{"compound": "Cu3SbS3", "space_group": "#62", "system": "(100) surface", "method": "r2SCAN+rVV10", "remark": "may be polar", "surface energy γ [J m⁻²]": 0.62}
{"compound": "Ga2TaSbO8", "space_group": "#44", "method": "DFT (r2SCAN)", "net magnetization [μB/atom]": 0.00}